We ran PBEsol on Sn at the (11-22)[1-100] symmetric tilt grain boundary in hcp Ru (1.06 solutes per nm² of boundary) (remark: the same calculation in r2SCAN missed its lab check) and found that its minimum segregation energy over all sites, relative to the most stable bulk Ru site (negative if bound) is -0.58 eV.